Simulation summary

[PBE] spinel MnRh2O4, +6.75% shear strain between [001] and [110] (remark: doubtful): conduction-band effective mass = 0.68 mₑ
[PBEsol] CdZn4Se5 [I-4m2], +1.5% shear strain between [110] and [001]: conduction-band effective mass = 0.08 mₑ
[AM05] In3ScAl2N6 [P31m], -2.4% uniaxial strain along [11-20], other dimensions held: conduction-band effective mass = 0.20 mₑ
[PBEsol] Cu2InAlO4 [P2/m]: conduction-band effective mass = 0.57 mₑ
[PBEsol+D3(BJ)] GeSi2O6 [C222], +1.6% biaxial strain in the (010) plane: conduction-band effective mass = 0.58 mₑ
[PBE] Ge2N2O [Cmc21], +2.4% uniaxial strain along [001]: conduction-band effective mass = 0.31 mₑ
[LDA] CaPbF4 [P4/nmm]: conduction-band effective mass = 0.64 mₑ
[PBEsol] In2Ga2P3As [R3m], -3% uniaxial strain along [0001] (remark: doubtful: the gap is so narrow that the bands may be inverted): conduction-band effective mass = 0.14 mₑ
[LAK] Y2Al3B3N8 [Pm] (remark: doubtful): conduction-band effective mass = 0.48 mₑ
[r2SCAN] germanium phosphide (GeP), two-dimensional (2D) nanosheet, +1% biaxial strain in its plane: conduction-band effective mass = 0.26 mₑ
[LDA] PbSnO3 [Pm-3m], at 5 GPa: conduction-band effective mass = 0.27 mₑ
[PBE+U] KYTi2O6 [I-42m]: conduction-band effective mass = 1.51 mₑ
[PBEsol] Zn2GaAl3O8 [R-3m]: conduction-band effective mass = 0.32 mₑ
[PBEsol] MnMgSe2 [R3m] (remark: not the ground state): conduction-band effective mass = 3.04 mₑ
[PBE] Y2HfSiO7 [Cm]: conduction-band effective mass = 0.48 mₑ
[PBE] PbGa2O4 [Cc], +1.5% biaxial strain in the (001) plane (remark: doubtful): conduction-band effective mass = 0.83 mₑ